Relaxed structures from a DFT study of a Ge vacancy near the interface of HfO2/SiO2 on Si0.75Ge0.25(001) strained to Si

They can include metastable forms and reference structures, such as a clean host or a free molecule. Learned potentials proposed many of the starting structures, and made any amorphous part.

A periodic cell (Ge21H4Hf33O130Si100, charge -3, net moment 1 μB), relaxed in r2SCAN:
288
Lattice="10.8885 0 0 0 10.8885 0 1.0626 -0.3853 38.1647" pbc="T T T"
O 8.271 8.195 0.091
Si 3.88 3.847 0.249
Si 9.456 9.311 0.221
Si 2.073 2.157 0.304
Si 2.066 7.068 0.334
Si 4.062 9.446 0.303
Si 7.125 7.078 0.391
Si 7.429 1.851 0.558
Si 9.069 3.62 0.592
Ge 2.857 0.181 1.507
O 1.295 2.827 1.523
Si 0.235 8.146 1.47
Si 5.55 2.795 1.648
Si 8.503 0.1 1.668
Si 2.839 5.419 1.734
Ge 8.177 5.472 1.715
Ge 5.536 8.214 1.662
Ge 10.678 3.277 2.353
Si 9.819 6.743 2.917
Si 1.492 9.584 2.909
Si 4.261 6.744 3.021
Ge 7.002 9.628 2.98
Si 4.186 1.462 3.051
Si 6.848 4.101 3.136
Si 9.715 1.311 3.267
Si 0.243 5.107 4.034
Ge 2.639 2.926 4.29
Ge 8.396 8.118 4.332
Si 2.86 8.156 4.287
Si 5.543 0.029 4.378
Si 0.261 -0.042 4.491
Si 8.228 2.682 4.476
Si 5.557 5.454 4.509
Si 1.516 6.619 5.511
Si 4.193 4.002 5.747
Si 9.725 4.054 5.71
Si 4.229 9.477 5.737
Si 9.746 9.464 5.744
Si 6.908 1.3 5.785
Si 1.626 1.353 5.81
Si 7.007 6.782 5.79
Ge 11.062 7.968 7.025
Ge 8.348 -0.063 7.12
Ge 5.555 2.663 7.146
Si 11.063 2.671 7.126
Ge 2.877 5.428 7.096
Si 8.393 5.41 7.122
Si 5.624 8.141 7.136
Si 2.925 -0.042 7.161
Si 9.72 1.311 8.506
Si 1.51 4.057 8.507
Ge 6.982 4.051 8.508
Si 4.279 6.754 8.507
Ge 1.536 9.42 8.465
Si 6.98 9.478 8.539
Si 4.251 1.299 8.581
Si 9.701 6.731 8.553
Si 11.02 10.786 9.85
Si 5.665 -0.03 9.924
Ge 8.337 2.633 9.931
Si 2.905 2.735 9.877
Si 5.606 5.403 9.906
Si 11.068 5.386 9.925
Ge 2.937 8.096 9.937
Si 8.341 8.119 9.91
Si 1.524 1.306 11.094
Si 9.683 4.043 11.267
Si 4.284 4.051 11.331
Si 1.541 6.735 11.315
Si 6.96 6.759 11.258
Si 4.344 9.493 11.27
Si 9.677 9.477 11.325
Si 6.982 1.282 11.386
Ge 2.931 0.04 12.497
Ge 11.038 2.576 12.522
Si 5.637 2.673 12.746
Ge 8.308 5.405 12.675
Si 2.958 5.465 12.695
Ge 5.661 8.121 12.73
Si 11.078 8.118 12.667
Si 8.325 -0.088 12.782
Ge 1.549 3.99 13.869
Si 1.62 9.532 13.883
Si 4.267 1.269 14.061
Si 9.752 1.251 14.063
Si 9.725 6.779 14.058
Si 6.959 4.039 14.158
Si 4.217 6.849 14.185
Ge 7.024 9.452 14.332
Si 2.631 2.439 15.231
Si 10.902 5.138 15.208
Si 0.532 0.119 15.314
Si 8.693 2.904 15.312
Si 3.245 8.718 15.358
Si 5.046 10.357 15.382
Si 5.824 5.704 15.45
Si 8.248 7.765 15.615
O 1.559 1.317 15.756
O 9.797 4.038 15.796
O 7.056 6.687 15.899
H 0.784 5.746 16.316
O 3.067 3.234 16.584
O 8.177 2.134 16.666
O 11.188 10.21 16.742
H 5.28 -0.098 16.792
O 5.103 5.375 16.884
O 2.484 8.632 16.852
O 8.91 8.003 17.113
Si 1.28 9.332 17.713
O 6.502 3.536 18.035
Si 2.607 3.308 18.131
Si 7.866 2.671 18.159
O 10.053 5.846 18.163
O 1.084 3.91 18.253
Si 5.322 4.614 18.284
Si 9.798 7.436 18.355
O 11.227 8.195 18.385
O 9.242 3.403 18.661
O 2.701 1.834 18.76
O 3.842 4.153 18.798
Si 10.517 4.429 18.823
O 1.948 10.219 18.896
O 7.415 1.469 19.118
O 5.949 5.531 19.466
Si 2.096 0.714 19.748
O 9.008 7.672 19.782
O 0.605 1.261 20.116
O 6.691 10.012 20.115
Si 7.562 0.485 20.381
O 10.736 4.689 20.392
O 9.169 0.222 20.492
Si 6.404 5.158 20.982
O 2.955 0.554 21.093
Si 10.372 1.002 21.223
O 7.849 4.508 21.252
Si 9.23 7.95 21.371
Hf 6.021 8.767 21.478
O 5.303 4.134 21.623
O 6.403 6.636 21.673
O 10.425 8.896 21.68
O 7.172 1.125 21.798
O 3.286 5.725 21.874
Hf 9.746 4.43 22.021
O 4.155 8.206 22.031
O 10.001 2.387 22.051
O 9.349 6.553 22.248
O 7.898 8.546 22.2
O 2.86 3.13 22.336
O 1.562 7.654 22.327
Si 3.915 4.33 22.4
O 10.914 0.219 22.533
Si 3.031 7.162 22.547
O 5.45 10.227 22.729
Hf 3.172 1.082 23.038
O 11.304 4.766 23.334
Hf 0.697 9.211 23.276
O 2.57 9.931 23.447
Hf 7.606 6.628 23.501
O 5.042 1.959 23.624
Hf 6.638 0.814 23.689
O 1.496 1.788 23.858
O 6.475 5.017 24.003
O 3.887 4.546 24.065
O 8.861 4.863 24.128
Hf 10.402 1.511 24.154
O 8.4 1.999 24.169
O 3.365 7.195 24.218
O 5.893 7.618 24.182
Hf 4.434 9.195 24.267
Hf 1.872 3.739 24.397
O 11.46 7.817 24.815
Hf 10.455 6.007 24.906
O 10.619 10.578 24.934
O 8.732 7.462 24.952
O 3.701 0.371 25.136
O 6.179 10.148 25.069
Hf 7.48 3.601 25.186
Hf 5.049 5.947 25.165
O 10.973 3.057 25.463
O 1.391 5.486 25.647
O 6.559 1.685 25.69
Hf 4.473 2.284 25.699
O 5.587 4.054 26.141
O 2.651 3.026 26.19
Hf 2.151 7.337 26.179
O 3.696 8.811 26.172
O 6.685 6.329 26.501
O 3.765 6.065 26.688
O 8.543 9.812 26.691
O 9.796 6.028 26.783
Hf 6.737 -0.182 26.921
Hf 8.284 7.637 26.94
O 1.413 0.782 27.03
O 1.268 9.138 27.027
Hf 10.479 10.405 26.979
Hf 3.017 10.537 27.03
O 7.986 3.796 27.069
O 9.886 1.447 27.232
Hf 0.912 2.728 27.368
O 4.666 0.918 27.468
O 6.444 8.869 27.73
Hf 6.492 4.959 28.065
O 9.974 8.024 28.144
O 1.934 6.937 28.237
O 7.222 1.175 28.37
O 10.35 3.942 28.387
Hf 8.839 2.523 28.537
O 2.173 3.873 28.539
O 4.862 3.763 28.68
Hf 3.381 5.507 28.674
O 8.025 6.223 28.709
Hf 9.952 5.899 28.901
O 5.22 6.454 29.025
O 2.776 9.765 28.998
Hf 0.853 8.558 29.132
O 10.616 10.365 29.073
Hf 5.537 1.918 29.339
O 0.923 1.907 29.539
O 7.28 3.524 29.558
Hf 5.726 8.402 29.558
O 5.354 10.554 29.84
O 3.678 1.555 30.062
O 11.045 7.01 30.266
O 9.266 1.924 30.435
Hf 2.342 3.043 30.391
O 7.359 8.292 30.516
O 2.896 5.196 30.564
Hf 3.535 10.412 30.696
Hf 10.896 0.539 30.762
O 9.534 4.711 30.918
O 1.001 9.42 31.047
O 4.363 8.54 31.065
O 5.844 2.525 31.382
Hf 7.915 3.292 31.543
O 1.922 0.923 31.832
O 1.051 3.754 31.846
Si 10.567 4.568 32.144
Si 7.704 8.473 32.084
O 3.519 3.452 32.229
O 7.045 4.989 32.177
O 9.174 7.927 32.327
Hf 11.172 7.941 32.308
O 9.873 0.123 32.438
O 2.387 7.28 32.441
O 7.447 10.014 32.483
Hf 2.519 5.253 32.639
Si 4.842 2.655 32.67
O 7.822 1.764 32.79
O 11.224 5.892 32.782
O 6.501 7.645 32.897
O 3.201 9.905 32.91
Si 8.406 0.299 33.095
O 4.255 1.184 33.059
O 4.719 6.008 33.097
Hf 4.048 8.021 33.145
Si 2.744 0.545 33.215
Si 6.371 5.989 33.221
O 9.759 3.662 33.254
O 5.499 3.386 33.973
O 11.186 8.791 34.091
O 1.963 0.852 34.569
O 2.433 5.261 34.586
O 7.21 5.869 34.609
O 8.284 0.112 34.714
Si 9.996 3.5 34.919
O 3.415 7.663 34.984
O 11.535 2.973 35.231
O 8.826 2.537 35.434
O 3.537 2.651 35.397
O 9.257 7.518 35.356
Si 5.163 2.867 35.511
O 9.632 4.967 35.47
Si 10.746 8.199 35.529
O 6.224 1.616 35.621
Si 2.012 2.102 35.64
Si 8.477 6.12 35.616
Si 2.439 6.503 35.63
Si 7.829 1.281 35.74
O 11.815 7.035 35.864
O 5.423 3.798 36.801
O 10.79 9.264 36.773
O 2.856 5.911 37.068
O 7.804 6.083 37.079
O 8.118 0.816 37.24
O 2.04 1.631 37.18
H 5.816 9.601 37.26
H 10.805 3.546 37.476
O 4.004 7.976 37.962

A periodic cell (Ge21H4Hf33O130Si100, charge -3, net moment 1 μB), relaxed in r2SCAN:
288
Lattice="10.8885 0 0 0 10.8885 0 1.0626 -0.3853 38.1647" pbc="T T T"
O 2.914 2.779 0.045
O 8.306 8.164 0.106
Si 9.474 9.298 0.225
Si 4 4.007 0.279
Si 2.086 7.099 0.331
Si 4.038 9.503 0.319
Si 7.168 7.043 0.413
Si 7.451 1.825 0.534
Si 1.557 1.988 0.469
Si 9.132 3.541 0.543
Si 0.261 8.133 1.475
Ge 2.744 0.147 1.593
Si 5.625 2.831 1.637
Ge 5.561 8.24 1.65
Si 8.527 0.085 1.651
Ge 8.276 5.413 1.705
Si 2.867 5.469 1.762
Ge 0.116 3.142 2.02
Si 9.962 6.621 2.896
Si 4.17 1.513 2.981
Si 4.31 6.776 3.038
Si 1.509 9.509 2.984
Ge 7.051 9.615 2.969
Si 9.832 1.351 3.119
Si 6.934 4.091 3.144
Si 0.545 4.943 3.936
Si 5.57 0.057 4.35
Ge 2.672 2.984 4.34
Si 2.913 8.137 4.345
Ge 8.494 8.065 4.297
Si 8.363 2.675 4.413
Si 0.265 -0.03 4.459
Si 5.63 5.463 4.489
Si 1.559 6.595 5.527
Si 9.867 4.047 5.635
Si 6.99 1.321 5.723
Si 4.289 9.497 5.733
Si 9.78 9.466 5.726
Si 1.638 1.351 5.793
Si 4.26 4.053 5.76
Si 7.08 6.782 5.774
Ge 0.233 7.989 7.011
Ge 8.38 -0.064 7.099
Si 2.984 -0.017 7.141
Si 0.218 2.672 7.129
Ge 5.633 2.67 7.11
Si 8.495 5.401 7.061
Ge 2.93 5.451 7.122
Si 5.691 8.148 7.122
Ge 1.586 9.445 8.449
Si 9.758 1.308 8.494
Si 1.567 4.054 8.505
Ge 7.06 4.069 8.467
Si 9.759 6.737 8.527
Si 4.344 6.773 8.507
Si 7.03 9.484 8.533
Si 4.316 1.317 8.557
Si 11.067 -0.092 9.843
Si 5.712 -0.023 9.912
Ge 8.381 2.64 9.916
Si 2.966 2.739 9.869
Si 5.676 5.41 9.887
Si 11.12 5.393 9.911
Ge 2.989 8.118 9.923
Si 8.395 8.119 9.894
Si 1.575 1.315 11.085
Si 4.344 4.061 11.316
Si 9.729 4.052 11.253
Si 1.59 6.746 11.298
Si 7.015 6.766 11.25
Si 4.39 9.508 11.265
Si 9.727 9.478 11.314
Si 7.027 1.291 11.374
Ge 2.975 0.049 12.495
Ge 11.085 2.587 12.511
Si 5.683 2.679 12.74
Ge 8.358 5.411 12.669
Si 3.008 5.475 12.677
Ge 5.706 8.128 12.718
Si 11.125 8.119 12.659
Si 8.368 -0.085 12.766
Ge 1.594 4.003 13.857
Si 1.662 9.537 13.873
Si 9.792 1.258 14.049
Si 4.309 1.28 14.06
Si 9.771 6.784 14.057
Si 7.003 4.047 14.151
Si 4.259 6.857 14.174
Ge 7.064 9.46 14.32
Si 2.665 2.447 15.226
Si 10.946 5.142 15.207
Si 0.566 0.121 15.299
Si 8.732 2.908 15.307
Si 5.862 5.708 15.443
Si 3.281 8.724 15.354
Si 5.086 10.363 15.376
Si 8.284 7.772 15.608
O 1.593 1.319 15.739
O 9.844 4.036 15.789
O 7.092 6.693 15.891
H 0.826 5.743 16.319
O 3.076 3.239 16.588
O 8.205 2.14 16.659
O 11.217 10.212 16.726
H 5.328 -0.096 16.785
O 2.514 8.637 16.845
O 5.135 5.377 16.874
O 8.937 8.015 17.108
Si 1.306 9.337 17.704
O 6.504 3.519 18.023
Si 2.615 3.317 18.135
Si 7.878 2.669 18.152
O 10.072 5.855 18.159
O 1.091 3.917 18.258
Si 5.338 4.611 18.274
Si 9.819 7.446 18.354
O 11.25 8.204 18.38
O 9.244 3.417 18.657
O 2.705 1.848 18.775
O 3.852 4.167 18.789
Si 10.523 4.437 18.825
O 1.97 10.228 18.884
O 7.435 1.463 19.111
O 5.967 5.52 19.46
Si 2.097 0.718 19.751
O 9.025 7.679 19.778
O 0.596 1.247 20.109
O 6.68 10.016 20.117
Si 7.555 0.486 20.385
O 10.731 4.692 20.396
O 9.159 0.215 20.511
Si 6.396 5.152 20.986
O 2.947 0.555 21.1
Si 10.37 0.997 21.226
O 7.838 4.501 21.266
Si 9.222 7.949 21.373
Hf 6.008 8.767 21.479
O 5.285 4.134 21.62
O 6.388 6.632 21.672
O 10.411 8.899 21.696
O 7.151 1.132 21.796
O 3.269 5.725 21.874
O 9.997 2.385 22.049
Hf 9.739 4.429 22.025
O 4.142 8.204 22.032
O 9.337 6.55 22.246
O 7.885 8.541 22.194
O 2.845 3.128 22.341
O 1.548 7.654 22.333
Si 3.898 4.33 22.401
O 10.921 0.221 22.537
Si 3.018 7.161 22.551
O 5.441 10.223 22.734
Hf 3.157 1.082 23.047
O 11.291 4.764 23.341
Hf 0.687 9.21 23.287
Hf 7.592 6.624 23.5
O 2.561 9.929 23.452
O 5.026 1.956 23.633
Hf 6.624 0.814 23.691
O 1.484 1.789 23.871
O 6.46 5.015 24.008
O 3.871 4.55 24.065
O 8.848 4.86 24.13
Hf 10.389 1.511 24.155
O 8.386 1.998 24.169
O 3.351 7.194 24.222
O 5.879 7.616 24.184
Hf 4.421 9.194 24.274
Hf 1.86 3.739 24.408
O 11.446 7.813 24.823
Hf 10.439 6.004 24.914
O 10.598 10.579 24.937
O 8.715 7.456 24.955
O 3.684 0.368 25.145
O 6.162 10.148 25.074
Hf 7.466 3.599 25.192
Hf 5.032 5.945 25.168
O 10.954 3.054 25.469
O 6.547 1.683 25.695
Hf 4.457 2.277 25.712
O 1.374 5.483 25.658
O 5.57 4.05 26.141
O 2.635 3.023 26.201
Hf 2.135 7.332 26.191
O 3.677 8.809 26.179
O 6.664 6.325 26.505
O 3.749 6.059 26.695
O 8.526 9.805 26.699
O 9.773 6.022 26.788
Hf 6.72 -0.185 26.929
Hf 8.264 7.63 26.944
O 1.392 0.778 27.032
O 1.245 9.133 27.037
Hf 10.459 10.406 26.985
Hf 2.996 10.532 27.04
O 7.963 3.789 27.078
O 9.862 1.445 27.241
Hf 0.888 2.723 27.375
O 4.647 0.911 27.477
O 6.422 8.866 27.735
Hf 6.466 4.952 28.065
O 1.919 6.935 28.248
O 9.949 8.01 28.158
O 7.198 1.171 28.38
O 10.326 3.936 28.394
Hf 8.815 2.518 28.551
O 2.144 3.865 28.55
O 4.837 3.752 28.675
Hf 3.356 5.497 28.685
O 7.997 6.214 28.711
Hf 9.923 5.889 28.911
O 5.197 6.443 29.03
O 2.745 9.764 29.009
Hf 0.823 8.55 29.142
O 10.586 10.359 29.077
Hf 5.514 1.918 29.355
O 0.89 1.894 29.544
O 7.245 3.512 29.57
Hf 5.702 8.389 29.559
O 5.336 10.548 29.851
O 3.653 1.549 30.066
O 11.024 6.992 30.274
O 9.236 1.919 30.447
Hf 2.309 3.028 30.4
O 7.332 8.267 30.521
O 2.884 5.175 30.578
Hf 3.52 10.407 30.7
Hf 10.86 0.529 30.774
O 9.491 4.715 30.913
O 4.334 8.525 31.06
O 0.947 9.408 31.058
O 5.791 2.544 31.406
Hf 7.874 3.285 31.558
O 1.888 0.911 31.831
O 1.004 3.747 31.836
Si 10.52 4.557 32.139
Si 7.67 8.457 32.09
O 7.019 4.974 32.22
O 3.457 3.427 32.255
O 9.14 7.912 32.342
Hf 11.137 7.923 32.315
O 2.349 7.26 32.44
O 9.83 0.124 32.455
O 7.411 10 32.473
Hf 2.469 5.233 32.649
Si 4.79 2.648 32.703
O 7.761 1.748 32.786
O 11.182 5.871 32.796
O 6.465 7.636 32.904
O 3.168 9.889 32.897
Si 8.353 0.29 33.098
O 4.216 1.167 33.075
O 4.686 5.996 33.108
Hf 4.013 8.003 33.137
Si 2.706 0.525 33.216
O 9.702 3.638 33.232
Si 6.335 5.983 33.248
O 5.401 3.372 34.027
O 11.168 8.764 34.1
O 1.918 0.813 34.566
O 2.417 5.248 34.598
O 7.165 5.885 34.644
O 8.194 0.108 34.714
Si 9.938 3.474 34.903
O 3.384 7.663 34.981
O 11.473 2.935 35.196
O 8.749 2.533 35.416
O 9.598 4.954 35.433
O 9.237 7.506 35.378
O 3.446 2.614 35.497
Si 10.734 8.174 35.54
Si 5.075 2.871 35.58
Si 8.455 6.107 35.627
Si 2.427 6.494 35.636
Si 7.755 1.28 35.747
O 6.151 1.628 35.686
Si 1.92 2.038 35.663
O 11.797 7.007 35.88
O 5.416 3.883 36.799
O 10.797 9.245 36.778
O 2.874 5.925 37.076
O 7.823 6.047 37.109
O 8.088 0.795 37.233
O 1.782 1.478 37.172
H 5.772 9.721 37.297
H 10.65 3.554 37.357
O 4.041 7.991 37.95

A periodic cell (Ge21H4Hf33O130Si100, charge -2), relaxed in r2SCAN:
288
Lattice="10.8885 0 0 0 10.8885 0 1.0626 -0.3853 38.1647" pbc="T T T"
O 2.913 2.786 0.02
O 8.306 8.163 0.092
Si 9.473 9.296 0.235
Si 4.004 4.009 0.278
Si 2.085 7.094 0.34
Si 4.032 9.499 0.309
Si 7.171 7.043 0.417
Si 7.452 1.826 0.54
Si 1.56 1.993 0.466
Si 9.131 3.542 0.537
Si 0.261 8.132 1.481
Ge 2.744 0.15 1.584
Si 5.623 2.832 1.636
Ge 5.558 8.244 1.642
Si 8.528 0.088 1.654
Ge 8.279 5.414 1.704
Si 2.874 5.464 1.761
Ge 0.121 3.155 2.011
Si 9.959 6.624 2.901
Si 4.163 1.519 2.977
Si 4.311 6.782 3.034
Si 1.508 9.516 2.982
Ge 7.045 9.621 2.966
Si 9.836 1.363 3.112
Si 6.931 4.095 3.141
Si 0.533 4.953 3.957
Si 5.565 0.064 4.347
Ge 2.668 2.995 4.338
Si 2.911 8.143 4.34
Ge 8.489 8.073 4.296
Si 8.361 2.681 4.408
Si 0.264 -0.02 4.455
Si 5.63 5.472 4.485
Si 1.556 6.607 5.528
Si 9.857 4.053 5.639
Si 6.986 1.329 5.718
Si 4.284 9.505 5.729
Si 9.776 9.478 5.721
Si 1.634 1.362 5.79
Si 4.257 4.065 5.755
Si 7.077 6.792 5.772
Ge 0.228 8.004 7.008
Ge 8.377 -0.052 7.093
Si 2.981 -0.005 7.137
Si 0.215 2.682 7.129
Ge 5.629 2.681 7.104
Si 8.489 5.414 7.061
Ge 2.929 5.463 7.119
Si 5.687 8.159 7.119
Ge 1.581 9.46 8.446
Si 9.751 1.321 8.492
Si 1.563 4.068 8.501
Ge 7.053 4.082 8.463
Si 4.34 6.787 8.505
Si 9.755 6.752 8.524
Si 7.026 9.497 8.527
Si 4.312 1.33 8.551
Si 11.061 -0.078 9.84
Si 5.708 -0.009 9.905
Ge 8.375 2.655 9.911
Si 2.961 2.753 9.863
Si 5.67 5.424 9.883
Si 11.116 5.409 9.905
Ge 2.982 8.133 9.919
Si 8.391 8.135 9.889
Si 1.568 1.332 11.079
Si 9.723 4.071 11.244
Si 7.01 6.784 11.243
Si 4.338 4.075 11.31
Si 1.583 6.762 11.294
Si 4.385 9.524 11.257
Si 9.72 9.495 11.31
Si 7.02 1.306 11.368
Ge 2.972 0.068 12.485
Ge 11.075 2.605 12.503
Si 5.676 2.694 12.733
Ge 8.355 5.433 12.661
Si 3.001 5.488 12.671
Ge 5.699 8.144 12.71
Si 11.116 8.136 12.654
Si 8.361 -0.067 12.762
Ge 1.581 4.022 13.852
Si 1.657 9.556 13.861
Si 9.782 1.281 14.043
Si 4.301 1.298 14.055
Si 7 4.067 14.136
Si 9.761 6.807 14.058
Si 4.252 6.871 14.164
Ge 7.052 9.479 14.313
Si 2.653 2.463 15.214
Si 10.934 5.162 15.203
Si 0.56 0.144 15.28
Si 8.724 2.934 15.301
Si 3.274 8.736 15.337
Si 5.86 5.725 15.427
Si 5.074 10.378 15.37
Si 8.267 7.797 15.604
O 1.587 1.336 15.749
O 9.834 4.058 15.802
O 7.082 6.71 15.899
H 0.808 5.763 16.323
O 3.068 3.264 16.578
O 8.183 2.179 16.661
O 11.197 10.224 16.706
H 5.311 -0.087 16.784
O 2.498 8.639 16.832
O 5.138 5.372 16.861
O 8.908 8.049 17.118
Si 1.289 9.346 17.669
Si 2.602 3.355 18.115
O 6.489 3.528 18.089
Si 7.876 2.696 18.154
O 10.042 5.893 18.182
O 1.081 3.957 18.256
Si 5.323 4.633 18.269
Si 9.798 7.487 18.352
O 11.234 8.232 18.382
O 9.238 3.446 18.669
O 2.68 1.887 18.77
O 3.836 4.194 18.79
Si 10.512 4.47 18.812
O 1.952 10.246 18.852
O 7.481 1.476 19.123
O 5.938 5.565 19.455
Si 2.051 0.738 19.692
O 9.024 7.74 19.797
O 11.435 1.256 20.065
O 6.652 10.076 20.167
Si 7.522 0.55 20.429
O 10.724 4.713 20.393
O 9.109 0.246 20.661
Si 6.372 5.187 20.968
O 2.902 0.565 21.057
Si 10.382 1.029 21.242
O 7.817 4.534 21.259
Si 9.195 7.99 21.39
Hf 5.985 8.8 21.489
O 5.268 4.162 21.614
O 6.365 6.659 21.677
O 7.044 1.232 21.809
O 3.236 5.765 21.845
O 10.352 8.958 21.783
Hf 9.71 4.465 21.996
O 4.129 8.238 22.047
O 10.024 2.417 22.083
O 9.316 6.58 22.248
O 7.848 8.563 22.217
O 2.835 3.148 22.344
O 1.534 7.701 22.34
Si 3.874 4.371 22.37
O 11.045 0.287 22.526
Si 3.001 7.194 22.55
O 5.386 10.279 22.753
Hf 3.125 1.041 22.961
O 11.276 4.817 23.326
Hf 0.68 9.241 23.314
Hf 7.572 6.639 23.498
O 2.575 9.959 23.473
Hf 6.561 0.865 23.703
O 4.883 1.964 23.753
O 1.577 1.824 23.919
O 3.825 4.608 24.029
O 6.455 5.018 23.997
Hf 10.422 1.548 24.146
O 8.844 4.873 24.129
O 8.393 1.988 24.181
O 3.338 7.219 24.224
O 5.869 7.627 24.206
Hf 4.428 9.208 24.31
Hf 1.83 3.838 24.36
O 11.444 7.839 24.847
Hf 10.411 6.042 24.914
O 10.618 10.612 24.922
O 8.709 7.46 24.96
O 6.205 10.166 25.068
O 3.7 0.349 25.237
Hf 7.485 3.618 25.193
Hf 5.027 5.936 25.163
O 10.984 3.08 25.444
O 1.363 5.493 25.644
O 6.563 1.689 25.716
Hf 4.522 2.208 25.899
O 2.701 3.022 26.083
O 5.569 4.024 26.106
Hf 2.142 7.329 26.197
O 3.699 8.787 26.209
O 6.678 6.293 26.502
O 3.743 6.035 26.681
O 8.581 9.784 26.701
O 9.773 6.014 26.786
Hf 6.801 -0.219 26.937
O 1.437 0.787 27.029
Hf 8.282 7.601 26.963
O 1.268 9.136 27.05
Hf 10.501 10.43 26.986
O 7.977 3.778 27.081
Hf 3.001 10.487 27.093
O 9.901 1.463 27.22
Hf 0.921 2.726 27.355
O 4.673 0.907 27.529
O 6.456 8.853 27.736
Hf 6.493 4.936 28.079
O 1.94 6.927 28.248
O 9.96 7.972 28.189
O 7.241 1.157 28.372
O 10.37 3.933 28.376
O 2.22 3.812 28.498
Hf 8.856 2.514 28.568
O 4.887 3.698 28.637
Hf 3.37 5.486 28.681
O 8.009 6.199 28.72
Hf 9.941 5.874 28.941
O 5.21 6.419 29.023
O 2.758 9.754 29.054
O 10.603 10.354 29.061
Hf 0.823 8.534 29.167
Hf 5.573 1.898 29.408
O 0.906 1.887 29.526
O 7.283 3.496 29.581
Hf 5.723 8.37 29.573
O 5.383 10.539 29.864
O 3.691 1.541 30.071
O 11.059 6.959 30.28
O 9.266 1.909 30.45
Hf 2.326 3.006 30.395
O 7.348 8.237 30.528
O 2.879 5.138 30.553
Hf 3.571 10.407 30.73
Hf 10.881 0.514 30.785
O 9.52 4.708 30.896
O 4.365 8.515 31.061
O 0.908 9.391 31.067
O 5.815 2.543 31.418
Hf 7.906 3.281 31.59
O 1.906 0.895 31.816
O 1.019 3.721 31.829
Si 10.543 4.54 32.134
Si 7.686 8.431 32.101
O 3.472 3.412 32.244
O 7.033 4.969 32.215
O 9.152 7.874 32.341
Hf 11.148 7.903 32.347
O 2.369 7.243 32.43
O 9.848 0.121 32.456
O 7.439 9.978 32.467
Si 4.802 2.636 32.71
Hf 2.489 5.217 32.661
O 7.77 1.723 32.774
O 11.205 5.848 32.797
O 6.472 7.621 32.909
O 3.174 9.873 32.887
O 4.228 1.143 33.043
Si 8.37 0.271 33.106
O 4.693 5.979 33.1
Si 2.712 0.512 33.215
O 9.696 3.627 33.21
Hf 4.025 7.985 33.157
Si 6.344 5.966 33.255
O 5.413 3.361 34.025
O 11.171 8.762 34.108
O 1.92 0.803 34.554
O 2.426 5.239 34.597
O 7.169 5.869 34.645
O 8.2 0.093 34.715
Si 9.94 3.462 34.899
O 3.386 7.645 34.98
O 11.478 2.926 35.167
O 8.745 2.521 35.391
O 9.603 4.948 35.408
O 9.239 7.498 35.368
O 3.451 2.603 35.468
Si 5.08 2.86 35.586
Si 8.461 6.098 35.631
Si 2.425 6.479 35.649
Si 10.732 8.169 35.553
O 6.152 1.611 35.673
Si 1.923 2.033 35.657
Si 7.757 1.268 35.751
O 11.795 6.993 35.864
O 5.425 3.88 36.788
O 10.805 9.24 36.781
O 2.869 5.913 37.082
O 7.833 6.036 37.108
O 8.094 0.793 37.232
O 1.784 1.478 37.161
H 10.629 3.548 37.339
H 5.759 9.712 37.28
O 4.034 7.985 37.94
